HISS gives Ni2Pb4Zn (C2/m, No. 12) a calculated energy gap of 0.0 eV.
mBJ predicts that HgSSeZn (R3m, No. 160) has a calculated maximum bandgap in the neighbourhood of the Fermi energy of 0.995 eV and a calculated highest occupied to lowest unoccupied eigenvalue gap of 0.995 eV.
r2SCAN predicts that Sn replacing Pb (site 1 of 4) in Pb7S5Se2 (C2/m, No. 12) (1/21 substitution) has an a of 7.378 angstrom, a lattice constant b of 4.261 angstrom, a lattice constant c of 24.50 angstrom, an average of the 6 shortest interatomic distances from the doping site of 2.957 angstrom and a change in average atomic volume of -0.223 %.
HISS gives CaO2Zn(001) (Pnma, No. 62) (5.3 Å slab) (remark: doubtful: it includes the strain energy of another functional's geometry) a γ_surf of 0.9 J/m².